DFT results

| Compound | Symmetry | Case | Method | Relative energy E_rel vs. the P63mc (form 1) polymorph [meV per atom] |
|---|---|---|---|---|
| 4H-ZnS | - | P63mc starting geometry (form 2) | r2SCAN | 0.87 |
| 3C-SiC | - | - | PBE | 0.56 |
| mercury sulfide HgS | P63mc, No. 186 | P63mc starting geometry (form 2) | r2SCAN | -0.15 |
| zirconium carbide ZrC | R3m, No. 160 | - | PBEsol | 19.52 |
| wurtzite ZnTe | P63mc | started as wurtzite | SevenNet-l3i5 (machine-learned potential) | 7.96 |